PBE gives Fe3Ni5Zn2 (space group No. 123) (+6.75% shear, axes [100] and [001]) a mean distance to the nearest neighbour of 2.458 Å, a shortest distance from Zn to its first shell of neighbours of 2.486 Å and a longest distance from Zn to its first shell of neighbours of 2.624 Å.